We ran r²SCAN on the As–vacancy pair (E center) (As_Ge–V_Ge) in Ge-I (-1 charge state, lattice parameters fixed at experimental values) (remark: the ground state's spin is unsure) and found that its Bader charge of one Ge atom 2.6 Å from the defect center is 0.04 e, its Ge Bader charge averaged over 2 atoms located 2.7 Å from the center of the defect is 0.08 e, its Ge Bader charge averaged over 3 atoms located 3.1 Å from the center of the defect is 0.09 e, its Ge Bader charge averaged over 2 atoms located 3.9 Å from the center of the defect is 0.01 e, its Ge Bader charge averaged over 6 atoms located 4.1 Å from the center of the defect is -0.02 e and its Ge Bader charge averaged over 2 atoms located 4.9 Å from the center of the defect is -0.03 e.